First-principles data

1. amorphous mixed oxide of indium, gallium and zinc in the atomic proportions 1:2:1, O atom (neighbours Ga at 1.80 Å (which has 5 O), In at 2.13 Å (5 O), In at 2.25 Å (4 O); 3.41 Å from the defect) at an O vacancy with one H 3.9 Å away (charge -1; as H on metal; the missing O was bonded to 2 Ga and 1 Zn; the metals nearest to the vacant site are Ga at 1.3 Å, Ga at 2.1 Å, In at 2.1 Å, Ga at 3.3 Å and Ga at 3.4 Å): r2SCAN ΔSCF (remark: not checked against measurements; a learned potential made the glass; metals trap two of the electrons, and in HSE06 such forms are almost never as stable as charge +1; without the cell's charged background, about 0.2 eV higher per unit of positive charge) core-level O 1s binding-energy shift (relative to its element's mean in the defect-free film) -1.01 eV
2. clean β-Si3N4(0001) surface, O atom (bonded to C and Ti; one of 2 alike) of intact adsorbed Ti(OiPr)4, adsorbed at an areal density of 0.67/nm²: HSE06 ΔSCF on r2SCAN+rVV10 geometries (remark: not checked against measurements; the surface is metastable, as it has a lower form) core-level O 1s binding-energy shift (relative to O bonded to C and Ti in gaseous Ti(OiPr)4) 0.71 eV
3. bilayer of one GaSe-type AlTe layer on one polar α-In2Se3-type In2S3 layer, (1×1)/(1×1) supercell, polar-layer lattice strained to fit, out-of-plane dipole of the polar layer away from the GaSe-type AlTe on its sixfold side: rev-vdW-DF2 (remark: not checked against measurements; rough, as the gap is nearly or fully closed) electrostatic potential step (vacuum above minus below) -0.493 V
4. SiH2CH3/CoSi2(111) (Si-terminated) with 3.4 EtCp/nm² preadsorbed, surface cell area 1.49 nm²: optB88-vdW//rev-vdW-DF2 (remark: the same calculation in rev-vdW-DF2 missed its lab check on clean surfaces; the layer has a lower arrangement that the search missed) formation energy (against CH4(g), SiH4(g) and H2(g)) -0.25 eV
5. amorphous mixed oxide of indium, gallium and zinc in the atomic proportions 10:1:1, O atom (bonded to 3 In and 2 Zn; to 3 In and 1 Zn without the defect; 3.06 Å from the defect) at interstitial H (charge -1; as a hydroxyl; nearest metals Ga at 2.4 Å, In at 2.6 Å, In at 2.7 Å, In at 2.7 Å and In at 3.2 Å): r2SCAN (remark: such values missed their lab check; a learned potential made the glass; metals trap two of the electrons, and in HSE06 such forms are almost never as stable as charge +1; includes a lasting rearrangement of the glass; the sign means little, as η is near 1) quadrupole coupling C_Q of ¹⁷O -1.94 MHz, field-gradient asymmetry η 1
6. elemental rhodium (Rh) (space group Fm-3m), random distribution of Ir on the Rh sublattice, concentration of 25.0 per 100 host sites: PBEsol density 15.3 g/cm³, volume change from the perfect crystal with as many sites (uncertain by 0.5 points or more) 1.2 %
7. Ga2O3 (amorphous), reaction Ga-O + HBr → Ga-Br + H-O of one molecule with one Ga-O bond, for cleavage of one 1.96 Å bond selected for a low transition-state energy, where the attacked Ga has 5 O neighbors and the departing O has 3 Ga neighbors, with angles of 95° and 106° to the bond at that O: r2SCAN+rVV10 (remark: a learned potential made the glass; other bonds change too; the molecule falls apart with no barrier; includes a lasting rearrangement of the glass) zero-point correction to the reaction energy (from the free gas and the empty glass) 0.16 eV
8. amorphous ternary oxide containing indium and zinc in a mole ratio of 2 to 1, O atom (bonded to 2 In and 1 Zn; to 3 In and 1 Zn without the defect; 3.93 Å from the defect) at interstitial H (charge -1; as a hydroxyl; nearest metals In at 2.4 Å, In at 2.6 Å, Zn at 2.7 Å, Zn at 2.7 Å and In at 2.8 Å): LAK on r2SCAN geometries (remark: such values missed their lab check; a learned potential made the glass; it may ionize in a larger cell; metals trap two of the electrons, and in HSE06 such forms are almost never as stable as charge +1; the sign means little, as η is near 1) quadrupole coupling C_Q of ¹⁷O -1.03 MHz
9. adsorbed NiI2 on Ni–Si-terminated NiSi(010) (lattice constants ordered b < a < c): rev-vdW-DF2 (remark: this method missed its lab check on binding energies) harmonic free energy of adsorption at 10 Pa (200 °C) -3.05 eV, harmonic free energy of adsorption at 10 Pa (300 °C) -2.77 eV, harmonic free energy of adsorption at 10 Pa (400 °C) -2.49 eV
10. pristine Re(0001), ordered monolayer of the amine C12H27N (R-NH2 → RNH2*, R = dodecyl): r2SCAN+rVV10 on rev-vdW-DF2 geometries (remark: not checked against measurements; a small difference, which magnifies errors) reaction energy per added molecule (on going from 3.81 to 4.36 per nm², negative if favourable) -1.2 eV, reaction energy per added molecule (on going from 4.36 to 5.08 per nm², negative if favourable) -1.0 eV
11. P63mc GaN containing 1.2×10²¹ cm⁻³ of Ca_Ga substitutional defects (2.78% of Ga sites), periodic charge-neutral doping, pristine r2SCAN lattice constants, SOC not included: LAK on r2SCAN geometries (remark: not checked against measurements; its carriers are neither clearly free nor bound) shift of the conduction band edge on doping (aligned at the host's cores) 0.078 eV, spectral weight kept by the conduction band edge 97 %, share of the conduction band edge on Ca 0.2 %, spin splitting of the conduction band edge (minority minus majority) 0.017 eV
12. single Nb-for-Ti substitution in the uppermost atomic plane of Ti(0001): rev-vdW-DF2 (remark: this method missed its lab check on pure metals; magnetic, but relaxed without spin; reference state: magnetic, but relaxed without spin) segregation energy (from the like site 4.5 Å deep, negative if this site is favored) 0.05 eV